Simulation summary

Q: What does r2SCAN+rVV10 give for the band of the bend of OH bonded to Si (mixed with the Si-O stretch of OH bonded to Si; motion of the slab's own bonds; 2 modes per cell) at the reacting site before the step O-HfI3* + H → O-HfI2* + HI (earlier: HfI4 binds at O-H and loses I as HI) on OH-terminated α-cristobalite SiO2(101) with 4.9 single Si-OH groups per nm² (lateral cell size 1.6 nm²) (remark: not checked against measurements; less sure, as it couples to atoms that were held)?
A: The IR band intensity per simulation cell (electric field along the surface normal) is 69 km/mol.